Simulation summary

formula  space group  system  functional  remark  formation energy [eV/atom]
PbSnCO  No. 160  -  rev-vdW-DF2  -  0.04
MnTaO2Se2  No. 65  -  DFT (PBEsol)  -  -1.32
ThIrGa  No. 189  -  LAK  doubtful: it includes the strain energy of another functional's geometry  -1.05
InGaNAs  No. 156  -  PET-MAD-S 1.6 (machine-learned potential)  -  0.05
FeGeSi  No. 46  ferromagnetic order  DFT (PBE)  doubtful: it includes the strain energy of another functional's geometry  -0.09
BAl7N8  No. 156  -  PET-OMAD-S (machine-learned potential)  -  -1.35
Na2PbSnO4  P-6m2  -  DFT (PBE)  -  -1.32
ScGa3Al2N6  No. 156  -  PET-MAD-S 1.6 (machine-learned potential)  -  -1.17
AsTe  Fm-3m  -  MACE-MPA-0 (machine-learned potential)  -  0.07
Mg6Zn2CN  No. 123  -  PET-OMat-S (machine-learned potential)  -  -0.10
LuInGa2O6  P-3m1  -  DFT (PBEsol)  -  -2.31
ZnSn3O4  No. 99  -  rev-vdW-DF2  -  -1.36
TiSn3S8  No. 166  -  SevenNet-0 (machine-learned potential)  -  -0.62
Na4Rh2HgSi  No. 160  -  DFT (PBEsol)  doubtful: it includes the strain energy of another functional's geometry  0.11
LaInSeTe  R3m  -  MACE-MPA-0 (machine-learned potential)  -  -1.24
Cu6AlSn  No. 25  -  optB88-vdW  -  -0.06